DFT results

1. monoclinic HfO2 in P21/c, S on O's site, charge +4, on the O site with 3 Hf at 2.04 to 2.14 Å, atom: Hf with 6 O at 2.02 to 2.26 Å and 1 S at 2.51 Å, 2.4 Å from the defect: DFT-r2SCAN (remark: metastable, as the same atoms form a lower defect) ground-state Bader charge of Hf 2.54 e, shift in the QTAIM atomic charge of Hf from its value in the defect-free crystal -0.11 e